amorphous SiO2 slab terminated with OH at an areal density of 4.1 nm⁻², etch step (*O)2SiF2 + H2S(g) → (*O)SiF2(SH) + *OH (H2S breaking the Si-O back bond; once the site has reacted with 1 HF), at the Si atom initially bonded to two F (1.57, 1.58 Å) and two O (1.60, 1.61 Å), 1.61 Å bond cleaved, 1.45 nm² surface cell; transition-state theory on HSE06-D3(BJ)//r2SCAN+rVV10 with a CCSD(T) cluster correction (remark: r2SCAN+rVV10 missed its lab check on barriers; one patch of a glass that a learned potential made; one site of one small amorphous model; the surface is metastable, as it has a lower form); log10 of the rate of crossing the barrier in s⁻¹ (from the gas at 1 Torr, per free site, 25 °C): -25.5; log10 of the rate of crossing the barrier in s⁻¹ (from the gas at 1 Torr, per free site, 250 °C): -13.8; log10 of the rate of crossing the barrier in s⁻¹ (from the gas at 1 Torr, per free site, 600 °C): -7.3; log10 of the rate constant of crossing the barrier in s⁻¹ (from the adsorbed state, 25 °C): -21.8; log10 of the rate constant of crossing the barrier in s⁻¹ (from the adsorbed state, 250 °C): -7.6; log10 of the rate constant of crossing the barrier in s⁻¹ (from the adsorbed state, 600 °C): 0.0
H-covered 4H-SiC(000-1), reaction CH3(g) + H* → CH4(g) (abstraction by a radical) at a surface C atom, in-plane supercell area 0.98 nm²; transition-state theory on ωB97M-V//r2SCAN+rVV10 with a CCSD(T) cluster correction (remark: r2SCAN+rVV10 missed its lab check on barriers); log10 of the rate of crossing the barrier in s⁻¹ (from the gas at 1 Torr, per free site, 1100 °C): 3.0; log10 of the rate of crossing the barrier in s⁻¹ (from the gas at 1 Torr, per free site, 1350 °C): 3.3; log10 of the rate of crossing the barrier in s⁻¹ (from the gas at 1 Torr, per free site, 1600 °C): 3.5
Si(111) surface with each topmost Si atom bonded to one H atom, etch step (*Si)3Si• + CH2F2(g) → (*Si)3SiF + CH2F(g) (the dangling bond taking F from CH2F2), A_cell = 1.15 nm²; transition-state theory on HSE06-D3(BJ)//r2SCAN+rVV10 with a CCSD(T) cluster correction (remark: this method missed its lab check on barriers; semilocal DFT tends to lower or remove radicals' barriers); log10 of the rate of crossing the barrier in s⁻¹ (from the gas at 1 Torr, per free site, 25 °C): -18.4; log10 of the rate of crossing the barrier in s⁻¹ (from the gas at 1 Torr, per free site, 250 °C): -9.0; log10 of the rate of crossing the barrier in s⁻¹ (from the gas at 1 Torr, per free site, 600 °C): -3.8; log10 of the rate constant of crossing the barrier in s⁻¹ (from the adsorbed state, 25 °C): -10.5; log10 of the rate constant of crossing the barrier in s⁻¹ (from the adsorbed state, 250 °C): -0.5
unmodified anatase TiO2(101), etch step SF6(g) → F (on 1 Ti) + SF5 (on 1 O) (SF6 breaking its S-F bond), 1.16 nm² slab cell; transition-state theory on r2SCAN+rVV10 (remark: not checked against measurements); log10 of the rate of crossing the barrier in s⁻¹ (from the gas at 1 Torr, per free site, 25 °C): -32.5; log10 of the rate of crossing the barrier in s⁻¹ (from the gas at 1 Torr, per free site, 250 °C): -17.4; log10 of the rate of crossing the barrier in s⁻¹ (from the gas at 1 Torr, per free site, 600 °C): -9.1; log10 of the rate constant of crossing the barrier in s⁻¹ (from the adsorbed state, 25 °C): -27.5; log10 of the rate constant of crossing the barrier in s⁻¹ (from the adsorbed state, 250 °C): -10.2; log10 of the rate constant of crossing the barrier in s⁻¹ (from the adsorbed state, 600 °C): -1.0
2×1-reconstructed Si(001), otherwise H-terminated, reaction Si2H6(g) → SiH3* + SiH3* (dissociative adsorption; SiH3 goes to the P atom and SiH3 to the Si atom) at the two atoms of one dimer (bare Si and bare P), in-plane supercell area 2.36 nm²; transition-state theory on HSE06-D3(BJ)//r2SCAN+rVV10 with a ωB97M-V cluster correction (remark: r2SCAN+rVV10 missed its lab check on barriers); log10 of the rate of crossing the barrier in s⁻¹ (from the gas at 1 Torr, per free site, 400 °C): 1.2; log10 of the rate of crossing the barrier in s⁻¹ (from the gas at 1 Torr, per free site, 600 °C): 1.5; log10 of the rate of crossing the barrier in s⁻¹ (from the gas at 1 Torr, per free site, 800 °C): 1.8; log10 of the rate of crossing the barrier in s⁻¹ (from the gas at 1 Torr, per free site, 1000 °C): 2.0; log10 of the rate constant of crossing the barrier in s⁻¹ (from the adsorbed state, 400 °C): 7.7; log10 of the rate constant of crossing the barrier in s⁻¹ (from the adsorbed state, 600 °C): 8.8
clean (111)-oriented CoSi2 surface terminating in a silicon–cobalt–silicon triple layer, etch step CCl4(g) → CCl3 (near the surface, with no covalent bond to it) + Cl (on 1 Co and 1 Si) (CCl4 breaking its C-Cl bond), 1.10 nm² slab cell; transition-state theory on RPBE//r2SCAN+rVV10 (remark: not checked against measurements; the path was followed in a higher electronic state); log10 of the rate of crossing the barrier in s⁻¹ (from the gas at 1 Torr, per free site, 25 °C): -8.7; log10 of the rate of crossing the barrier in s⁻¹ (from the gas at 1 Torr, per free site, 250 °C): -4.1; log10 of the rate of crossing the barrier in s⁻¹ (from the gas at 1 Torr, per free site, 600 °C): -1.5
2×1-reconstructed Si(001), otherwise Cl-terminated, reaction C2H2(g) → C2H2* (addition to dangling bonds; one C atom bonds to each site) at the two atoms of one dimer (bare Ge and bare Ge), in-plane supercell area 2.36 nm²; transition-state theory on rev-vdW-DF2//r2SCAN+rVV10 (remark: r2SCAN+rVV10 missed its lab check on barriers); log10 of the rate of crossing the barrier in s⁻¹ (from the gas at 1 Torr, per free site, 800 °C): 4.5; log10 of the rate of crossing the barrier in s⁻¹ (from the gas at 1 Torr, per free site, 1000 °C): 4.3; log10 of the rate constant of crossing the barrier in s⁻¹ (from the adsorbed state, 400 °C): 10.7; log10 of the rate constant of crossing the barrier in s⁻¹ (from the adsorbed state, 600 °C): 11.0; log10 of the rate constant of crossing the barrier in s⁻¹ (from the adsorbed state, 800 °C): 11.3; log10 of the rate constant of crossing the barrier in s⁻¹ (from the adsorbed state, 1000 °C): 11.4
clean Si0.75Ge0.25(001)-2×1, strained to the lattice of Si (−1.0%), reaction Si2H6(g) → Si2H5* + H* (dissociative adsorption) at the two atoms of one dimer (bare Ge and bare Ge), 2.36 nm² cell; transition-state theory on r2SCAN+rVV10 (remark: this method missed its lab check on barriers; one random arrangement of the alloy); log10 of the rate of crossing the barrier in s⁻¹ (from the gas at 1 Torr, per free site, 400 °C): 1.6; log10 of the rate of crossing the barrier in s⁻¹ (from the gas at 1 Torr, per free site, 600 °C): 1.6; log10 of the rate of crossing the barrier in s⁻¹ (from the gas at 1 Torr, per free site, 800 °C): 1.6; log10 of the rate of crossing the barrier in s⁻¹ (from the gas at 1 Torr, per free site, 1000 °C): 1.6; log10 of the rate constant of crossing the barrier in s⁻¹ (from the adsorbed state, 400 °C): 8.4; log10 of the rate constant of crossing the barrier in s⁻¹ (from the adsorbed state, 600 °C): 9.1
Ge(100)-(2×1):Br with one Br per dimer atom, etch step (*Ge)2(*GeBr)GeBr + HBr(g) → (*Ge)(*GeBr)GeBr2 + *GeH (HBr breaking the Ge-Ge back bond), A_cell = 1.28 nm²; transition-state theory on rev-vdW-DF2//r2SCAN+rVV10 (remark: r2SCAN+rVV10 missed its lab check on barriers; a higher saddle may lie on the way; a lower path may exist); log10 of the rate of crossing the barrier in s⁻¹ (from the gas at 1 Torr, per free site, 25 °C): -19.9; log10 of the rate of crossing the barrier in s⁻¹ (from the gas at 1 Torr, per free site, 250 °C): -10.2; log10 of the rate of crossing the barrier in s⁻¹ (from the gas at 1 Torr, per free site, 600 °C): -5.0; log10 of the rate constant of crossing the barrier in s⁻¹ (from the adsorbed state, 25 °C): -13.8; log10 of the rate constant of crossing the barrier in s⁻¹ (from the adsorbed state, 250 °C): -3.1
fluorinated α-Al2O3(0001), with 15.3 F per nm², ligand transfer F* + CCl4 → Cl* + CFCl3, which hands Cl to a top Al atom (originally bonded to 3 O and 3 F), 1.37 nm² cell; transition-state theory on r2SCAN+rVV10 (remark: this method missed its lab check on barriers; a lower path may exist; a surface atom is also pulled from its site; the products lie above the transition state); log10 of the rate of crossing the barrier in s⁻¹ (from the gas at 1 Torr, per free site, 150 °C): -27.5; log10 of the rate of crossing the barrier in s⁻¹ (from the gas at 1 Torr, per free site, 250 °C): -21.6; log10 of the rate of crossing the barrier in s⁻¹ (from the gas at 1 Torr, per free site, 350 °C): -17.6; log10 of the rate constant of crossing the barrier in s⁻¹ (from the adsorbed state, 150 °C): -19.8; log10 of the rate constant of crossing the barrier in s⁻¹ (from the adsorbed state, 250 °C): -13.4; log10 of the rate constant of crossing the barrier in s⁻¹ (from the adsorbed state, 350 °C): -9.1
β-phase Si3N4(0001) with surface group densities of 6.0 nm⁻² (NH2) and 6.0 nm⁻² (NH), reaction N-H* + SiCl4 → N-SiCl3* + HCl (first ligand exchange), in-plane supercell area 1.50 nm²; transition-state theory on HSE06-D3(BJ)//r2SCAN+rVV10 (remark: r2SCAN+rVV10 missed its lab check on barriers; a lower path may exist); log10 of the rate of crossing the barrier in s⁻¹ (from the gas at 1 Torr, per free site, 200 °C): 4.2; log10 of the rate of crossing the barrier in s⁻¹ (from the gas at 1 Torr, per free site, 300 °C): 3.6; log10 of the rate of crossing the barrier in s⁻¹ (from the gas at 1 Torr, per free site, 400 °C): 3.1; log10 of the rate constant of crossing the barrier in s⁻¹ (from the adsorbed state, 100 °C): 9.8; log10 of the rate constant of crossing the barrier in s⁻¹ (from the adsorbed state, 200 °C): 10.4; log10 of the rate constant of crossing the barrier in s⁻¹ (from the adsorbed state, 300 °C): 10.8
bare GaN(10-10) slab, etch step CH2F2(g) → CH2F (on 1 N) + F (on 1 Ga) (CH2F2 breaking its C-F bond), A_cell = 0.99 nm²; transition-state theory on HSE06-D3(BJ)//r2SCAN+rVV10 (remark: not checked against measurements); log10 of the rate of crossing the barrier in s⁻¹ (from the gas at 1 Torr, per free site, 25 °C): -15.1; log10 of the rate of crossing the barrier in s⁻¹ (from the gas at 1 Torr, per free site, 250 °C): -7.8; log10 of the rate of crossing the barrier in s⁻¹ (from the gas at 1 Torr, per free site, 600 °C): -3.6; log10 of the rate constant of crossing the barrier in s⁻¹ (from the adsorbed state, 25 °C): -12.8; log10 of the rate constant of crossing the barrier in s⁻¹ (from the adsorbed state, 250 °C): -1.8; log10 of the rate constant of crossing the barrier in s⁻¹ (from the adsorbed state, 600 °C): 4.2
Si(001)-(2×1) with H on the surrounding sites and one Ga atom in the nearest non-bonded equivalent top-layer site, reaction Si2H6(g) → SiH3* + SiH3* (dissociative adsorption) at the two atoms of one dimer (bare Si and bare Si), Ga site unoccupied by H, 2.36 nm² periodic cell; transition-state theory on r2SCAN+rVV10 (remark: this method missed its lab check on barriers); log10 of the rate of crossing the barrier in s⁻¹ (from the gas at 1 Torr, per free site, 400 °C): 1.4; log10 of the rate of crossing the barrier in s⁻¹ (from the gas at 1 Torr, per free site, 600 °C): 1.6; log10 of the rate of crossing the barrier in s⁻¹ (from the gas at 1 Torr, per free site, 800 °C): 1.8; log10 of the rate of crossing the barrier in s⁻¹ (from the gas at 1 Torr, per free site, 1000 °C): 1.9; log10 of the rate constant of crossing the barrier in s⁻¹ (from the adsorbed state, 400 °C): 8.0; log10 of the rate constant of crossing the barrier in s⁻¹ (from the adsorbed state, 600 °C): 9.0
AlN(10-10), outermost Al atoms each bonded to one NH2, outermost N atoms each bonded to one H, reaction N-AlCl2* + N2H4 → N-AlCl(NHNH2)* + HCl (co-reactant's ligand exchange; following N-H* + AlCl3 → N-AlCl2* + HCl; the grafted Al is bonded to one N and two NH2 of the surface), in-plane supercell area 0.93 nm²; transition-state theory on r2SCAN+rVV10 (remark: this method missed its lab check on barriers; a higher saddle may lie on the way; the products lie above the transition state); log10 of the rate of crossing the barrier in s⁻¹ (from the gas at 1 Torr, per free site, 100 °C): -3.2; log10 of the rate of crossing the barrier in s⁻¹ (from the gas at 1 Torr, per free site, 200 °C): -2.4; log10 of the rate of crossing the barrier in s⁻¹ (from the gas at 1 Torr, per free site, 300 °C): -1.9; log10 of the rate of crossing the barrier in s⁻¹ (from the gas at 1 Torr, per free site, 400 °C): -1.5; log10 of the rate constant of crossing the barrier in s⁻¹ (from the adsorbed state, 100 °C): -0.4; log10 of the rate constant of crossing the barrier in s⁻¹ (from the adsorbed state, 200 °C): 2.2
Cu(111) surface, no adsorbates or surface termination groups, reaction EtSH → SEt* + H* (dissociative adsorption), in-plane supercell area 0.88 nm²; transition-state theory on rev-vdW-DF2//r2SCAN+rVV10 (remark: r2SCAN+rVV10 missed its lab check on barriers); log10 of the rate of crossing the barrier in s⁻¹ (from the gas at 1 Torr, per free site, 300 °C): 4.7; log10 of the rate of crossing the barrier in s⁻¹ (from the gas at 1 Torr, per free site, 400 °C): 4.3; log10 of the rate constant of crossing the barrier in s⁻¹ (from the adsorbed state, 100 °C): 8.4; log10 of the rate constant of crossing the barrier in s⁻¹ (from the adsorbed state, 200 °C): 9.4; log10 of the rate constant of crossing the barrier in s⁻¹ (from the adsorbed state, 300 °C): 10.0; log10 of the rate constant of crossing the barrier in s⁻¹ (from the adsorbed state, 400 °C): 10.4
2×1-reconstructed Ge(001), otherwise H-terminated, reaction SiH4(g) → SiH3* + H* (dissociative adsorption; SiH3 goes to the Ge atom and H to the Sn atom) at the two atoms of one dimer (bare Ge and bare Sn), in-plane supercell area 2.56 nm²; transition-state theory on HSE06-D3(BJ)//r2SCAN+rVV10 with a ωB97M-V cluster correction (remark: r2SCAN+rVV10 missed its lab check on barriers); log10 of the rate of crossing the barrier in s⁻¹ (from the gas at 1 Torr, per free site, 300 °C): -8.9; log10 of the rate of crossing the barrier in s⁻¹ (from the gas at 1 Torr, per free site, 400 °C): -7.1; log10 of the rate of crossing the barrier in s⁻¹ (from the gas at 1 Torr, per free site, 500 °C): -5.8; log10 of the rate constant of crossing the barrier in s⁻¹ (from the adsorbed state, 300 °C): -2.6; log10 of the rate constant of crossing the barrier in s⁻¹ (from the adsorbed state, 400 °C): -0.5; log10 of the rate constant of crossing the barrier in s⁻¹ (from the adsorbed state, 500 °C): 1.1
amorphous AlF3 (a-AlF3), ligand transfer F* + SiHCl(CH3)2 → Cl* + SiHF(CH3)2, which hands Cl to a top Al atom (originally bonded to 5 F), 1.39 nm² slab cell; transition-state theory on ωB97M-V//r2SCAN+rVV10 (remark: r2SCAN+rVV10 missed its lab check on barriers; a higher saddle may lie on the way; one site of one small amorphous model; the barrier may be largely the molecule's release from another site); log10 of the rate of crossing the barrier in s⁻¹ (from the gas at 1 Torr, per free site, 250 °C): -2.4; log10 of the rate of crossing the barrier in s⁻¹ (from the gas at 1 Torr, per free site, 350 °C): -1.9; log10 of the rate constant of crossing the barrier in s⁻¹ (from the adsorbed state, 150 °C): -3.5; log10 of the rate constant of crossing the barrier in s⁻¹ (from the adsorbed state, 250 °C): -0.5; log10 of the rate constant of crossing the barrier in s⁻¹ (from the adsorbed state, 350 °C): 1.6
Mo(110) at zero adsorbate coverage, etch step CH3F(g) → CH3 (on 3 Mo) + F (on 3 Mo) (CH3F breaking its C-F bond), 1.12 nm² slab cell; transition-state theory on rev-vdW-DF2//r2SCAN+rVV10 (remark: not checked against measurements); log10 of the rate of crossing the barrier in s⁻¹ (from the gas at 1 Torr, per free site, 25 °C): -3.3; log10 of the rate of crossing the barrier in s⁻¹ (from the gas at 1 Torr, per free site, 250 °C): -0.8; log10 of the rate of crossing the barrier in s⁻¹ (from the gas at 1 Torr, per free site, 600 °C): 0.8